| crystal | case | method | remark | barrier out of a deeper well on the path [meV per 5-atom cell] |
|---|---|---|---|---|
| In2S3 monolayer (α-In2Se3 prototype) | biaxially strained by -4%, homogeneous polarization reversal with the lattice clamped | DFT (r2SCAN) | not checked against measurements; rough | 109 |